1. the Al-terminated θ-CuAl2(110) / 3 atomic planes of N-terminated rock-salt TiN(111) / Al-terminated θ-CuAl2(110) junction, listed from the bottom up, matched at 7:19:7 surface cells, strained by up to 1.8%, each crystal's close-packed rows turned from the last one's by 10° then 10°: r²SCAN (remark: an idealized interface; a layer is distorted or partly rebuilt; a lower structure may exist) d_interlayer (bottom CuAl2/TiN) 0.92 Å, shortest interfacial Al-N distance, bottom CuAl2 to TiN 1.85 Å, shortest interfacial Al-Ti distance, bottom CuAl2 to TiN 2.69 Å, shortest interfacial Cu-N distance, bottom CuAl2 to TiN 1.99 Å, shortest interfacial Cu-Ti distance, bottom CuAl2 to TiN 2.99 Å
2. the hcp Ru(0001) / Mo-terminated A15 Mo3Si(001) junction, listed from the bottom up, matched at 15:4 surface cells, strained by up to 1.1%, each crystal's close-packed rows turned from the last one's by 14°: r²SCAN (remark: an idealized interface; the two crystals' first layers interlock) interlayer separation at the Ru/Mo3Si interface, Ru underneath 0.19 Å